silicon-I, (Pt_{Si}–Cᵢ) defect complex, charge +1, spin 1/2, about Cs symmetry, nucleus: Si with 4 Si at 2.34 to 2.36 Å, 3.19 Å from the atom with the most spin, mean of 2 alike / DFT-HSE06 (remark: the isotropic part lacks core polarization) / weakest principal silicon-29 hyperfine coupling: -31.3 MHz / ²⁹Si hyperfine parameter A2 (principal values ordered by magnitude): -32.4 MHz / largest-magnitude principal component of A(²⁹Si): -45.1 MHz
α-quartz silica (P3₂21), (C_{Si}–Ga_{Si}) defect complex, charge 0, spin 1/2, about C1 symmetry, nucleus: Si with 4 O at 1.61 to 1.62 Å, 3.52 Å from the atom with the most spin / DFT-HSE06 (remark: the isotropic part lacks core polarization) / weakest principal silicon-29 hyperfine coupling: 0.87 MHz / ²⁹Si hyperfine parameter A2 (principal values ordered by magnitude): 2.09 MHz / largest-magnitude principal component of A(²⁹Si): 2.20 MHz
3C-silicon carbide (F4̄3m), (V_{C}–V_{Si}) defect complex, 3C polytype, charge 0, spin 1, about C3v symmetry, nucleus: Si with 4 C at 1.88 to 1.89 Å, 4.67 Å from the atom with the most spin, mean of 6 alike / DFT-HSE06 (remark: the isotropic part lacks core polarization) / weakest principal silicon-29 hyperfine coupling: -1.28 MHz / ²⁹Si hyperfine parameter A2 (principal values ordered by magnitude): -1.35 MHz / largest-magnitude principal component of A(²⁹Si): -2.66 MHz
beta-Si3N4 (P63/m), Al on Si's site next to interstitial H, charge -1, spin 1/2, about Cs symmetry, nucleus: Si with 4 N at 1.70 to 1.75 Å, 3.0 Å from the atom with the most spin, mean of 2 alike / DFT-HSE06 (remark: this charge is never the stable one; the isotropic part lacks core polarization) / weakest principal silicon-29 hyperfine coupling: 0.00 MHz / ²⁹Si hyperfine parameter A2 (principal values ordered by magnitude): 1.75 MHz / largest-magnitude principal component of A(²⁹Si): 2.04 MHz
sinoite (disilicon dinitride oxide), (F_{O}–V_{N}) defect complex, charge -1, spin 1/2, about C1 symmetry, nucleus: Si with 1 O at 1.64 Å, 2 N at 1.74 to 1.76 Å and 1 Si at 2.52 Å, 3.6 Å from the atom with the most spin / DFT-HSE06 (remark: the isotropic part lacks core polarization) / weakest principal silicon-29 hyperfine coupling: -242 MHz / ²⁹Si hyperfine parameter A2 (principal values ordered by magnitude): -243 MHz / largest-magnitude principal component of A(²⁹Si): -276 MHz